First-principles data

When Al2 Ge1 S1 [I-42d, no. 122] is calculated with r2SCAN meta-GGA, the elastic shear modulus is 38 GPa and the E is 97 GPa.